Calculated properties

CrRhAs in P-62m, spins up-up-down | LDA (remark: doubtful) | magnetic energy difference ΔE vs. the FM-start calculation: -70.42 meV per Cr atom
PdCrO4 in Cmmm, spins up-up-down | LDA (remark: doubtful: it includes the strain energy of another functional's geometry) | magnetic energy difference ΔE vs. the FM-start calculation: 9.536 meV per Cr atom
CrB2 in Cmmm, spins up-down-up-down | LDA (remark: doubtful: it includes the strain energy of another functional's geometry) | magnetic energy difference ΔE vs. the FM-start calculation: -7.294 meV per Cr atom
Al2CrNi3 in No. 65, 120° spiral magnetic order | LDA (remark: doubtful) | magnetic energy difference ΔE vs. the FM-start calculation: 92.35 meV per Cr atom
Cr2N4TiZr in No. 12, ↑↑↓ | LDA (remark: doubtful) | magnetic energy difference ΔE vs. the FM-start calculation: 125.6 meV per Cr atom
BaCrF6 in Fm-3m, spins 120° spiral | r2SCAN (remark: doubtful: the smearing may have much effect on the result) | magnetic energy difference ΔE vs. the FM-start calculation: 4.525 meV per Cr atom
CrCuS3Sr in No. 63, 120° spiral magnetic order | HSE06 (remark: doubtful: the k-mesh, or the interpolation on it, may be too coarse) | magnetic energy difference ΔE vs. the FM-start calculation: 18.22 meV per Cr atom
CrCsS7Sb2 in No. 5, ↑↑↓ | SCAN0 (remark: doubtful: the differences between the cells may be largely numerical noise or rounding) | magnetic energy difference ΔE vs. the FM-start calculation: -0.033 meV per Cr atom
CrAsSe in Pca21, spins up-up-down-down | M06-SX (remark: doubtful: the k-mesh, or the interpolation on it, may be too coarse) | magnetic energy difference ΔE vs. the FM-start calculation: 27.36 meV per Cr atom